monoclinic Ca2Nb2O7 in C2/m, CB electrons by HSE06 + spin-orbit coupling -> highest power factor over relaxation time (300 K) 14 ×10¹⁰ W/(m K² s), highest power factor over relaxation time (600 K) 14 ×10¹⁰ W/(m K² s), highest power factor over relaxation time (900 K) 14 ×10¹⁰ W/(m K² s)
rhombohedral KPrO2 in R-3m by hybrid DFT (HSE06) -> electronic permittivity 3.34, refractive index 1.83, birefringence 0.173, reflectance below the gap 0.086, electronic polarisability 7.61 Å³ per formula unit